formula	symmetry	functional	result
HfO2: polar orthorhombic HfO2 with 3 O removed, in charge state +2, structure 25e48f	-	PBEsol	energy difference ΔE with respect to the starting configuration -0.54 eV
LaOs₂B₂	Fddd	DFT-r2SCAN	magnetic moment 0.00 μB per atom
Sr₃Sb₂O₃	P6₃	DFT-r2SCAN	mean atomic volume 23.9 Å3/atom
RaPdZn	P-6m2	DFT-r2SCAN	mean atomic volume 28.1 Å3/atom